{"formula": "CaYIn₂", "sg": "#123", "xc": "r2SCAN", "mean Bader charge on calcium atoms [e]": 1.30, "mean Bader charge on yttrium atoms [e]": 1.43, "mean Bader charge on indium atoms [e]": -1.37}
{"formula": "CrMnAs", "sg": "F-43m", "xc": "r2SCAN", "remark": "may be wrong, to judge by measurements", "Curie temperature T_C [K]": 2350, "magnetic ordering temperature in the mean-field approximation [K]": 3450, "Weiss temperature [K]": -3720, "magnon bandwidth [meV]": 583}
{"formula": "HgSb₂F₁₂", "sg": "#2", "xc": "r²SCAN+rVV10", "F 2p orbital occupancy per atom": 5.6, "occupied F 2p band centre relative to the VBM [eV]": -1.71}
{"formula": "BiRuO₄", "sg": "#14", "xc": "r2SCAN", "hole mass along the b-axis [m_e]": 1.7, "effective hole mass along a direction tilted 7° from the c axis [m_e]": 1.8, "hole effective mass at 7 degrees from the direction perpendicular to the bc plane [m_e]": 7.0}
{"formula": "SrCa2PdPt6B2", "sg": "R-3m", "xc": "r2SCAN", "Sr 4d projected DOS at the Fermi level (states/eV per Sr atom)": 0.11, "Ca 3d projected DOS at the Fermi level (states/eV per Ca atom)": 0.17, "Pd 4d projected DOS at the Fermi level (states/eV per Pd atom)": 0.12, "Pt 5d projected DOS at the Fermi level (states/eV per Pt atom)": 0.12, "B 2p projected DOS at the Fermi level (states/eV per B atom)": 0.19}
{"formula": "CaScRh₄", "sg": "#216", "xc": "r2SCAN", "remark": "metallic, and in good metals electrons carry most of the heat", "B/G": 2.56, "longitudinal sound velocity [km/s]": 5.49, "transverse sound velocity [km/s]": 2.78, "mean sound velocity v_m [km/s]": 3.12, "Debye temp. [K]": 363, "amorphous limit of the lattice thermal conductivity [W/(m·K)]": 0.94}
{"formula": "Ti₃Fe", "sg": "#63", "xc": "r2SCAN", "Ti 3d orbital occupancy per atom": 2.9, "centre of gravity of the occupied Ti 3d states with respect to the Fermi energy [eV]": -1.47, "Fe 3d orbital occupancy per atom": 6.9, "centre of gravity of the occupied Fe 3d states with respect to the Fermi energy [eV]": -2.09}
{"formula": "Y₂Pt₃AuAl₄", "sg": "#115", "xc": "r2SCAN", "colour parameter L*": 82, "CIELAB a*": 0.00, "CIELAB yellow-blue coordinate b*": 9, "CIELAB chroma C*": 9}